Mo diffusion along the Σ11 symmetric tilt grain boundary of fcc Ir with boundary plane (113) and tilt axis [1-10] | RPBE (remark: the same calculation in r2SCAN missed its lab check) | E_m of the Mo–vacancy complex on Ir sites, ∥ [1-10] 1.28 eV | E_m of the Mo–vacancy complex on Ir sites, ∥ [33-2] 2.51 eV